Simulation summary

compound & symmetry & method & remark & HfVGe–ZrVGe mixing energy (P4/nmm endmembers as reference) [meV atom⁻¹] \\
\hline
ordered Hf$_{0.5}$Zr$_{0.5}$VGe & P4mm & MS2 & doubtful: it includes the strain energy of another functional's geometry & 2.185 \\